Computed values

| crystal | space group | functional | remark | result |
|---|---|---|---|---|
| NiZr4O3(PO4)(P2O7)3 | P1 | r2SCAN | the magnetic order is undecided | total magnetic moment per atom 0.12 Bohr magnetons per atom |
| (331) Ca7ZnF16 surface | Fm-3m | r2SCAN | - | surface formation energy 0.59 J m⁻² |